First-principles data

formula  system  method  remark  result
gaseous Et2S2  name: diethyl disulfide  G0W0@ωB97X-D3(BJ)//ωB97X-D3(BJ)  not checked against measurements  binding energy of occupied level 13 counted down from the HOMO, degenerate levels counted once 20.3 eV; binding energy of occupied level 14 counted down from the HOMO, degenerate levels counted once 21.4 eV; binding energy of occupied level 15 counted down from the HOMO, degenerate levels counted once 23.2 eV; binding energy of occupied level 16 counted down from the HOMO, degenerate levels counted once 24.9 eV; binding energy of occupied level 17 counted down from the HOMO, degenerate levels counted once 25.6 eV
gaseous Ni(allyl)  name: (allyl)nickel  G0W0@ωB97X-D3(BJ)//ωB97X-D3(BJ)  not checked against measurements  binding energy of occupied level 13 counted down from the HOMO, degenerate levels counted once 14.3 eV; binding energy of occupied level 14 counted down from the HOMO, degenerate levels counted once 15.9 eV; binding energy of occupied level 15 counted down from the HOMO, degenerate levels counted once 18.2 eV; binding energy of occupied level 16 counted down from the HOMO, degenerate levels counted once 21.2 eV; binding energy of occupied level 17 counted down from the HOMO, degenerate levels counted once 24.8 eV
gaseous TaCl4(Me-amd)  name: tetrachloro(N,N'-dimethylacetamidinato)tantalum  G0W0@ωB97X-D3(BJ)//ωB97X-D3(BJ)  not checked against measurements  binding energy of occupied level 13 counted down from the HOMO, degenerate levels counted once 14.8 eV; binding energy of occupied level 14 counted down from the HOMO, degenerate levels counted once 14.8 eV; binding energy of occupied level 15 counted down from the HOMO, degenerate levels counted once 15.4 eV; binding energy of occupied level 16 counted down from the HOMO, degenerate levels counted once 16.5 eV; binding energy of occupied level 17 counted down from the HOMO, degenerate levels counted once 17.3 eV; binding energy of occupied level 18 counted down from the HOMO, degenerate levels counted once 18.4 eV
gaseous Ru(allyl)I  name: (allyl)iodoruthenium  G0W0@ωB97X-D3(BJ)//ωB97X-D3(BJ)  not checked against measurements  binding energy of occupied level 13 counted down from the HOMO, degenerate levels counted once 10.8 eV; binding energy of occupied level 14 counted down from the HOMO, degenerate levels counted once 11.2 eV; binding energy of occupied level 15 counted down from the HOMO, degenerate levels counted once 12.3 eV; binding energy of occupied level 16 counted down from the HOMO, degenerate levels counted once 12.4 eV; binding energy of occupied level 17 counted down from the HOMO, degenerate levels counted once 14.2 eV; binding energy of occupied level 18 counted down from the HOMO, degenerate levels counted once 14.7 eV
gaseous MoCpMe(CO)  name: carbonyl(cyclopentadienyl)(methyl)molybdenum  G0W0@ωB97X-D3(BJ)//ωB97X-D3(BJ)  not checked against measurements; a ground state's spin is unsure  binding energy of occupied level 13 counted down from the HOMO, degenerate levels counted once 14.3 eV; binding energy of occupied level 14 counted down from the HOMO, degenerate levels counted once 14.6 eV; binding energy of occupied level 15 counted down from the HOMO, degenerate levels counted once 14.7 eV; binding energy of occupied level 16 counted down from the HOMO, degenerate levels counted once 14.9 eV; binding energy of occupied level 17 counted down from the HOMO, degenerate levels counted once 18.0 eV; binding energy of occupied level 18 counted down from the HOMO, degenerate levels counted once 18.0 eV
gaseous Zr(OMe)3(SMe)  name: (methanethiolato)trimethoxozirconium  G0W0@ωB97X-D3(BJ)//ωB97X-D3(BJ)  not checked against measurements  binding energy of occupied level 13 counted down from the HOMO, degenerate levels counted once 21.9 eV; binding energy of occupied level 14 counted down from the HOMO, degenerate levels counted once 23.6 eV; binding energy of occupied level 15 counted down from the HOMO, degenerate levels counted once 29.9 eV; binding energy of occupied level 16 counted down from the HOMO, degenerate levels counted once 37.1 eV
gaseous Mg(iPr-amd)  name: (N,N'-diisopropylacetamidinato)magnesium  G0W0@ωB97X-D3(BJ)//ωB97X-D3(BJ)  not checked against measurements  binding energy of occupied level 13 counted down from the HOMO, degenerate levels counted once 14.3 eV; binding energy of occupied level 14 counted down from the HOMO, degenerate levels counted once 14.6 eV; binding energy of occupied level 15 counted down from the HOMO, degenerate levels counted once 15.2 eV; binding energy of occupied level 16 counted down from the HOMO, degenerate levels counted once 16.0 eV; binding energy of occupied level 17 counted down from the HOMO, degenerate levels counted once 16.7 eV; binding energy of occupied level 18 counted down from the HOMO, degenerate levels counted once 17.3 eV
gaseous C6F12O  name: perfluoro(2-methyl-3-pentanone)  G0W0@ωB97X-D3(BJ)//ωB97X-D3(BJ)  not checked against measurements  binding energy of occupied level 13 counted down from the HOMO, degenerate levels counted once 20.2 eV; binding energy of occupied level 14 counted down from the HOMO, degenerate levels counted once 21.1 eV; binding energy of occupied level 15 counted down from the HOMO, degenerate levels counted once 21.5 eV; binding energy of occupied level 16 counted down from the HOMO, degenerate levels counted once 21.7 eV; binding energy of occupied level 17 counted down from the HOMO, degenerate levels counted once 22.5 eV; binding energy of occupied level 18 counted down from the HOMO, degenerate levels counted once 23.6 eV
gaseous InMe(NEtMe)  name: (ethylmethylamido)(methyl)indium  G0W0@ωB97X-D3(BJ)//ωB97X-D3(BJ)  not checked against measurements  binding energy of occupied level 13 counted down from the HOMO, degenerate levels counted once 19.0 eV; binding energy of occupied level 14 counted down from the HOMO, degenerate levels counted once 19.0 eV; binding energy of occupied level 15 counted down from the HOMO, degenerate levels counted once 21.0 eV; binding energy of occupied level 16 counted down from the HOMO, degenerate levels counted once 21.5 eV; binding energy of occupied level 17 counted down from the HOMO, degenerate levels counted once 23.7 eV; binding energy of occupied level 18 counted down from the HOMO, degenerate levels counted once 23.8 eV
gaseous WSCl2  name: dichlorosulfidotungsten  G0W0@ωB97X-D3(BJ)//ωB97X-D3(BJ)  not checked against measurements; a ground state's spin is unsure  binding energy of occupied level 13 counted down from the HOMO, degenerate levels counted once 25.1 eV
gaseous V(SMe)4  name: tetrakis(methanethiolato)vanadium  G0W0@ωB97X-D3(BJ)//ωB97X-D3(BJ)  not checked against measurements  binding energy of occupied level 13 counted down from the HOMO, degenerate levels counted once 15.0 eV; binding energy of occupied level 14 counted down from the HOMO, degenerate levels counted once 19.8 eV; binding energy of occupied level 15 counted down from the HOMO, degenerate levels counted once 23.9 eV; binding energy of occupied level 16 counted down from the HOMO, degenerate levels counted once 24.0 eV
gaseous In(vinyl)2  name: divinylindium  G0W0@ωB97X-D3(BJ)//ωB97X-D3(BJ)  not checked against measurements  binding energy of occupied level 13 counted down from the HOMO, degenerate levels counted once 23.4 eV; binding energy of occupied level 14 counted down from the HOMO, degenerate levels counted once 24.0 eV; binding energy of occupied level 15 counted down from the HOMO, degenerate levels counted once 24.2 eV; binding energy of occupied level 16 counted down from the HOMO, degenerate levels counted once 24.3 eV
gaseous Pt(MeCp)Me2  name: dimethyl(methylcyclopentadienyl)platinum  G0W0@ωB97X-D3(BJ)//ωB97X-D3(BJ)  not checked against measurements  binding energy of occupied level 13 counted down from the HOMO, degenerate levels counted once 13.3 eV; binding energy of occupied level 14 counted down from the HOMO, degenerate levels counted once 13.4 eV; binding energy of occupied level 15 counted down from the HOMO, degenerate levels counted once 13.8 eV; binding energy of occupied level 16 counted down from the HOMO, degenerate levels counted once 13.9 eV; binding energy of occupied level 17 counted down from the HOMO, degenerate levels counted once 14.3 eV; binding energy of occupied level 18 counted down from the HOMO, degenerate levels counted once 14.9 eV
gaseous dioxane  name: 1,4-dioxane  G0W0@ωB97X-D3(BJ)//ωB97X-D3(BJ)  not checked against measurements  binding energy of occupied level 13 counted down from the HOMO, degenerate levels counted once 21.8 eV; binding energy of occupied level 14 counted down from the HOMO, degenerate levels counted once 22.7 eV; binding energy of occupied level 15 counted down from the HOMO, degenerate levels counted once 25.1 eV; binding energy of occupied level 16 counted down from the HOMO, degenerate levels counted once 31.4 eV; binding energy of occupied level 17 counted down from the HOMO, degenerate levels counted once 32.5 eV
gaseous TeO(OH)  name: hydroxooxotellurium  G0W0@ωB97X-D3(BJ)//ωB97X-D3(BJ)  not checked against measurements  binding energy of occupied level 13 counted down from the HOMO, degenerate levels counted once 20.5 eV; binding energy of occupied level 14 counted down from the HOMO, degenerate levels counted once 28.3 eV; binding energy of occupied level 15 counted down from the HOMO, degenerate levels counted once 29.0 eV; binding energy of occupied level 16 counted down from the HOMO, degenerate levels counted once 31.5 eV
gaseous n-C3F7OCF=CF2  name: perfluoro(propyl vinyl ether)  G0W0@ωB97X-D3(BJ)//ωB97X-D3(BJ)  not checked against measurements  binding energy of occupied level 13 counted down from the HOMO, degenerate levels counted once 20.7 eV; binding energy of occupied level 14 counted down from the HOMO, degenerate levels counted once 21.1 eV; binding energy of occupied level 15 counted down from the HOMO, degenerate levels counted once 21.6 eV; binding energy of occupied level 16 counted down from the HOMO, degenerate levels counted once 21.8 eV; binding energy of occupied level 17 counted down from the HOMO, degenerate levels counted once 22.5 eV; binding energy of occupied level 18 counted down from the HOMO, degenerate levels counted once 23.3 eV